Calculated properties

r²SCAN+rVV10 on r²SCAN geometries run on α-cristobalite SiO2(101) with 4.9 OCH3 per nm², recoil ejection of CH3 from the surface, surface-normal impulse toward the vacuum on all of CH3, linked to the slab by 1 C–O bond, its C located 1.02 Å below the uppermost atom, 1.63 nm² cell at 0 K (remark: not checked against measurements) finished: E_removal (neutral CH3 to infinite separation, unrelaxed) = 4.63 eV
r2SCAN run on Si(100)-(2×1):H surface (one H per dimer atom) after substitution of F for H at 3.4 sites/nm², recoil ejection of SiF from the surface, COM kick to SiF along the outward normal, 3 Si-Si bonds to slab, group's Si at depth 1.51 Å from topmost atom, A_cell = 1.18 nm², T = 0 K (remark: this method missed its lab check on differences between elements' cohesive energies) finished: E_removal (neutral SiF to infinite separation, unrelaxed) = 6.40 eV
PBEsol on r²SCAN geometries run on hydrogen-terminated Si0.5Ge0.5 (100)-(2×1) with singly capped dimer atoms, modified by adding 0.8 × 10¹⁴ cm⁻² of HCl, recoil ejection of Cl from the surface, Cl knocked outward at 0° to the surface normal, no atom higher, 1 Cl-Si bond to the substrate, 1.22 nm² supercell at 0 K (remark: not checked against measurements) finished: energy to remove a neutral Cl atom to infinity without relaxation = 4.42 eV
r2SCAN run on Si3N4 (amorphous, with F and NH, rearranged), recoil ejection of NH from the surface, COM kick to NH along the outward normal, 2 N-Si bonds to slab, group's N at depth 0.68 Å from topmost atom, A_cell = 1.16 nm², T = 0 K (remark: not checked against measurements; a learned potential made the glass) finished: E_removal (neutral NH to infinite separation, unrelaxed) = 6.86 eV